Within DFT-r2SCAN, N substituting for O (site 2 of 2) in Sc2ZnSnO6 (R3) (8.33% N) is found to have a net μ_spin per cell of 1 μ_B and a highest spin moment of any atom of 0.549 μ_B.

Within vdW-DF2, a neutral In vacancy (V_In) (site 4 of 4) in In4AsPO10 (P1) (32-atom supercell) (remark: doubtful: the moment doesn't fit the electron count, so bands are partly filled on this k-mesh) is found to have a net μ_spin per cell of 0.771 μ_B and a highest spin moment of any atom of 0.203 μ_B.

Within DFT-PBEsol, a neutral N vacancy (next to 3 Ge and 1 Mg) in MgGeN2 (P3m1) (under +2% of biaxial strain in the (0001) plane (on the ordered crystal's own axes), 36-atom cell) (remark: doubtful) is found to have a net μ_spin per cell of 0.274 μ_B and a highest spin moment of any atom of 0.023 μ_B.

Within PBE+D3(BJ), Te substituting for I (next to 2 Cd) in CdMgBr2I2 (Pmm2) (1 in 8) is found to have a net μ_spin per cell of 1.003 μ_B and a highest spin moment of any atom of 0.434 μ_B.

F substituting for O (next to 2 Zr) in Ba2HfZrO6 (P4/mmm) (1 in 18) was studied in DFT-PBEsol (remark: doubtful), where its net μ_spin per cell equals 0.213 μ_B and its highest spin moment of any atom equals 0.035 μ_B.

Within DFT-PBEsol, C substituting for N (site 2 of 8) in GeSi2N4 (Pm) (12.5% C) (remark: doubtful) is found to have a net μ_spin per cell of 0.111 μ_B and a highest spin moment of any atom of 0.044 μ_B.

A neutral In vacancy (V_In) (site 2 of 2) in YScInN3 (P3m1) (36-atom supercell) was studied in r2SCAN+rVV10 (remark: doubtful: the moment doesn't fit the electron count, so bands are partly filled on this k-mesh), where its net μ_spin per cell equals 1.94 μ_B and its highest spin moment of any atom equals 0.371 μ_B.

Within DFT (LDA), Ti on the Nb site (Ti_Nb) (site 1 of 2) in NaLiNb2O6 (R3) (with 25% titanium) is found to have a net μ_spin per cell of 1 μ_B and a highest spin moment of any atom of 0.107 μ_B.

Within DFT-PBEsol, C on the N site (C_N) (site 2 of 8) in ordered Ge2.5Si0.5N4 (Pm) (1 in every 16 substituted) is found to have a net μ_spin per cell of 1 μ_B and a highest spin moment of any atom of 0.404 μ_B.

Within vdW-DF2, As on the S site (As_S) (site 5 of 5) in Mg2Zn4S5Se (P3m1) (1 in every 15 substituted) is found to have a net μ_spin per cell of 1 μ_B and a highest spin moment of any atom of 0.564 μ_B.

Within r2SCAN+D3(BJ)-ATM, Cu on the Zn site (Cu_Zn) (site 1 of 3) in MgCd3Zn4O8 (Cm) (with 25% copper) is found to have a net μ_spin per cell of 1 μ_B and a highest spin moment of any atom of 0.649 μ_B.

A neutral P vacancy (V_P) (site 2 of 5) in Al6P5As (P3m1) (36-atom supercell) was studied in DFT-r2SCAN (remark: doubtful), where its net μ_spin per cell equals 1 μ_B.

Within DFT-PBE, Sn on the Au site (Sn_Au) in sodium tetrafluoroaurate (NaAuF4) (I4/mcm) (1 in every 4 substituted) is found to have a net μ_spin per cell of 1.003 μ_B and a highest spin moment of any atom of 0.579 μ_B.

Cl on the O site (Cl_O) in barium tungstate (BaWO4) (C2/c) (1 in every 16 substituted) was studied in rSCAN, where its net μ_spin per cell equals 1 μ_B and its highest spin moment of any atom equals 0.767 μ_B.

Al on the Si site (Al_Si) in beta-silicon nitride (P63/m) (1 in every 12 substituted) was studied in DFT-PBE (remark: doubtful: the moment doesn't fit the electron count, so bands are partly filled on this k-mesh), where its net μ_spin per cell equals 0.778 μ_B and its highest spin moment of any atom equals 0.203 μ_B.

Within r2SCAN+D3(BJ), Bi on the Se site (Bi_Se) (site 3 of 5) in ordered WS0.75Se1.25 (P3m1) (1 in every 15 substituted) is found to have a net μ_spin per cell of 0.998 μ_B and a highest spin moment of any atom of 0.176 μ_B.